Calculated properties

CoAg<sub>3</sub> (Imm2), lattice parameters set to Ru<sub>3</sub>Co values
functional: DFT-PBEsol
density of states within about 0.2 eV of the Fermi level: 0.812 states/eV per atom
mean Fermi velocity: 2.959 10⁵ m/s
spin polarisation near the Fermi level: -61.72 %
largest spin moment on one atom: 1.348 μB

Cu<sub>3</sub>Ru<sub>2</sub> (R-3m), -1.5% biaxial strain in (0001), no Poisson relaxation
functional: LAK
density of states within about 0.2 eV of the Fermi level: 0.722 states/eV per atom

vanadium dioxide (VO<sub>2</sub>) (I4<sub>1</sub>/amd)
functional: revTPSS
density of states within about 0.2 eV of the Fermi level: 0.488 states/eV per atom
spin polarisation near the Fermi level: 99.81 %
largest spin moment on one atom: 1.086 μB

PtMo (P-6m2), -1% biaxial strain parallel to (0001)
functional: WC
density of states within about 0.2 eV of the Fermi level: 0.751 states/eV per atom
mean Fermi velocity: 5.770 10⁵ m/s
energy relative to the unstrained cell: 6.152 meV/atom
mean in-plane stress, positive in tension: -5.606 GPa